Simulation summary

According to optB88-vdW//rev-vdW-DF2, cyclo[CH2CH2CH2CHCH] adsorbed on Al-terminated γ-TiAl(110) (remark: the same calculation in rev-vdW-DF2 missed its lab check) has an adsorption energy E_ads (negative = bound) of -0.60 eV and an E_form using CH₄ gas and H₂ gas as references of 4.20 eV.